First-principles data

## clean Ge(111)-2x2, adatom model, reaction SiH3CH3(g) → SiH3* + CH3* (dissociative adsorption; SiH3 goes to the Ge rest atom and CH3 to the Ge adatom) at an adatom and the nearest rest atom (bare Ge and bare Ge), 1.66 nm² simulation cell
r²SCAN+rVV10 results
R(Si-Ge) in the transition-state geometry, new bond: 2.64 angstrom
R(C-Ge) in the transition-state geometry, new bond: 2.35 angstrom
transition-state interatomic distance of the Si–C bond broken in the reaction: 2.27 angstrom
lower-bound estimate of the transition structure's imaginary frequency: 409 cm^-1